DFT results

InGaZnO4 quenched into the amorphous state at 270 K ps⁻¹, O atom (bonded to 1 In, 1 Ga and 1 Zn at 1.86 to 2.09 Å), no defects, quench #2 | HSE06 on r²SCAN geometries (remark: such values missed their lab check; a learned potential made the glass) | ¹⁷O quadrupolar coupling constant C_Q: 5.34 MHz